Calculated properties

When a neutral niobium antisite on the yttrium site (site 2 of 2) in monoclinic NbTaY$_{2}$O$_{8}$ (C2) (24-atom host supercell) is calculated with DFT-PBE, the mean outward shift of the defect site's first shell of neighbours is -0.069 Å and the largest shift of a host atom is 0.101 Å. When a neutral In-on-Ga antisite in In3GaP4 (P-43m) (32-atom cell) is calculated with DFT-PBE, the mean outward shift of the defect site's first shell of neighbours is 0.145 Å and the largest shift of a host atom is 0.145 Å. When a neutral vacancy on the aluminum sublattice (site 2 of 4) in monoclinic Al$_{9}$NbTa$_{2}$ (C2/m) (24-atom host supercell) is calculated with DFT (LDA), the mean outward shift of the defect site's first shell of neighbours is -0.052 Å and the largest shift of a host atom is 0.134 Å. We ran r2SCAN+D3(BJ) on a neutral vacancy on the sulfur sublattice (site 1 of 4) in trigonal SnHfS$_{4}$ (P3m1) (24-atom host supercell) and found that its mean outward shift of the defect site's first shell of neighbours is 0.008 Å and its largest shift of a host atom is 0.650 Å.